Simulation summary

Within r2SCAN, an O atom (bonded to 3 In and 1 Ga; 2.59 Å from the defect) at an O vacancy holding one H (charge -1; as H on metal; the missing O was bonded to 2 In and 1 Zn; nearest metals Zn at 1.4 Å, Ga at 1.5 Å, In at 2.4 Å, Zn at 2.9 Å and Zn at 3.5 Å) in amorphous InGaZnO4 (cooled at 3 K/ps) (remark: such values missed their lab check; a learned potential made the glass; metals trap two of the electrons, and in HSE06 such forms are almost never as stable as charge +1) is found to have a nuclear quadrupole coupling constant C_Q of ¹⁷O of -2.18 MHz and a quadrupolar asymmetry parameter ηQ of 0.57.